interstitial O near the interface of GeO2 on Ge(001), 1.2 Å into the Ge from interface 1, bonded to 2 Ge at charge 0, bonded to 2 Ge at charge -2 / TASK (remark: one site in one model; a metastable level in HSE06; its rebonding leaves an atom further out short of a bond; not converged with the cell's size; its depth differs with its charge; the same calculation in HSE06 missed its lab check) / -1/-2 trap level above the germanium valence band edge 0.48 eV
beta-Ga₂O₃ (010) (clean surface), Cl atom (bonded to 2 Ga of the surface) of the adsorbed product of the step TiCl4 → TiCl3* + Cl*, coverage 0.73 per nm² / HSE06 ΔSCF on r2SCAN+rVV10 geometries (remark: its lab check passed, but had no case like this; the surface is metastable, as it has a lower form; the product may have lower forms) / binding energy Eb of the chlorine 2p3/2 level with respect to the vacuum level of the surface without adsorbates (calibrated to one measured line) 205.39 eV
amorphous indium gallium oxide with an atomic In:Ga ratio of 3:1, O atom (bonded to 2 In and 1 Ga; 2.95 Å from the defect) at an O vacancy holding one H (charge -1; as H on metal; the missing O was bonded to 3 In and 1 Ga; nearest metals In at 2.1 Å, In at 2.2 Å, Ga at 2.5 Å, In at 2.7 Å and In at 3.6 Å) / HSE06 on r2SCAN geometries (remark: such values missed their lab check; a learned potential made the glass; it may ionize in a larger cell; metals trap two of the electrons, and in HSE06 such forms are almost never as stable as charge +1) / ¹⁷O NMR quadrupolar coupling parameter C_Q 5.36 MHz
amorphous gallium zinc oxide with an atomic Ga:Zn ratio of 1:1, Ga atom (bonded to 4 O; 2.92 Å from the defect) at interstitial H (charge +1; as a hydroxyl; nearest metals Zn at 2.3 Å, Ga at 2.6 Å, Ga at 2.6 Å, Zn at 2.6 Å and Zn at 2.7 Å) / r²SCAN (remark: not checked against measurements; a learned potential made the glass; without the cell's charged background, about 0.2 eV higher per unit of positive charge; with the core hole its sign may differ) / initial-state Ga 1s core-level binding energy shift relative to the Ga average in the defect-free film 0.24 eV / initial-state Ga 1s core-level shift (CLS) from the same atom's binding energy in the pristine structure 0.18 eV
the gas-phase ligand exchange Ru(CH2CHCH2)2(cod) + AlCl3 → Ru(CH2CHCH2)(cod)Cl + Al(CH2CHCH2)Cl2, cod: 1,5-cyclooctadiene / ωB97M-V//ωB97X-D3(BJ) / κ_Eck at 100 °C for the highest-lying TS 1 / κ_Eck at 200 °C for the highest-lying TS 1 / κ_Eck at 300 °C for the highest-lying TS 1 / κ_Eck at 400 °C for the highest-lying TS 1
ligand-exchange pathway from TiH₃Cl + AlH₃ to TiH₄ + AlH₂Cl in the gas phase / collision-limit rate theory on ωB97M-V//ωB97X-D3(BJ) (remark: not checked against measurements; no saddle was found, and the real rate may be far lower; the pair may be trapped as a complex) / upper limit to log₁₀ k at 100 °C (high-pressure limit, k in cm³ molecule⁻¹ s⁻¹) -16.0 / upper limit to log₁₀ k at 200 °C (high-pressure limit, k in cm³ molecule⁻¹ s⁻¹) -14.5 / upper limit to log₁₀ k at 300 °C (high-pressure limit, k in cm³ molecule⁻¹ s⁻¹) -13.6 / upper limit to log₁₀ k at 400 °C (high-pressure limit, k in cm³ molecule⁻¹ s⁻¹) -12.9
amorphous oxide with a metal composition of In:Ga:Zn = 3:1:1, O atom (bonded to 3 In and 1 Zn; 3.19 Å from the defect) at interstitial H (charge +1; as a hydroxyl; nearest metals Zn at 2.3 Å, In at 2.6 Å, In at 2.6 Å, In at 2.6 Å and In at 3.0 Å) / r²SCAN (remark: not checked against measurements; a learned potential made the glass; the structure isn't a minimum in HSE06; includes a lasting rearrangement of the glass; without the cell's charged background, about 0.2 eV higher per unit of positive charge; with the core hole its sign may differ) / initial-state O 1s core-level binding energy shift relative to the O average in the defect-free film -0.11 eV / initial-state O 1s core-level shift (CLS) from the same atom's binding energy in the pristine structure 0.03 eV
amorphous oxide with a metal composition of In:Ga:Zn = 2:3:1, O atom (neighbours Ga at 1.90 Å (which has 4 O), Ga at 1.90 Å (4 O), Zn at 2.00 Å (4 O), Zn at 2.15 Å (4 O)), defect-free, quenched sample 8, 1 eV broadening, energy scale calibrated to ZnO's measured peak / r2SCAN with half a core hole (remark: such values missed their lab check; a learned potential made the glass) / oxygen K-edge photoabsorption onset (defined by σ reaching 0.25 Mb) 533.22 eV / center of mass of the O K-edge XAS spectrum between 528 and 548 eV 539.13 eV / E_peak (O K-edge XAS, peak 1 of 2) 535.9 eV / O K-edge absorption peak energy (2nd of 2 peaks) 540.9 eV
InAlP2 (space group P-4m2), interstitial Mo / r²SCAN / r_min(Mo–P), charge state q = +3 2.67 Å / r_min(Mo–Al), charge state q = +2 2.61 Å / r_min(Mo–Al), charge state q = +1 2.56 Å / r_min(Mo–Al), charge state q = 0 2.55 Å
wurtzite aluminum nitride, (Si_Al–Zn_Al) defect complex, charge +1, spin 1/2, about C1 symmetry, nucleus: N with 3 Al at 1.90 to 1.91 Å and 1 Zn at 2.22 Å, with the most spin / r2SCAN on HSE06 geometries / ¹⁴N NQCC 4.73 MHz / spin density integrated over the atom's Voronoi cell 0.533 electrons
clean rutile GeO₂(110) surface, etch step Br2(g) → Br (on 1 Ge) + Br (on 1 O) (Br2 breaking its Br-Br bond), 1.07 nm² cell / r2SCAN+rVV10 (remark: may be too low, as electrons may enter the slab's coarsely sampled conduction band; sensitive to the slab's thickness; charges from the smooth valence density) / net Bader charge on the atoms originating from the gas at the transition state -0.06 e
2H-phase MoSe₂ (P63/mmc) with 4.17% Fe-for-Mo substitution (dopant concentration 6.7×10²⁰ cm⁻³), bulk layered crystal, periodic array of neutral dopants, at the undoped r2SCAN+rVV10 lattice, site symmetry mm2, no spin-orbit coupling / r2SCAN on r2SCAN+rVV10 geometries (remark: not checked against measurements; another form is close in energy, and other methods may prefer it) / energy shift of the top of the valence band on doping, with the cores of the host atoms lined up 0.031 eV / fraction of spectral weight preserved at the valence band edge 62 % / Fe-projected weight of the valence-band edge 6.7 % / exchange splitting of the valence band maximum (minority minus majority spin) -0.076 eV / doping-induced conduction band edge shift (aligned at the host cores) -0.006 eV / spectral weight PKm(k) of the conduction band edge state 77 %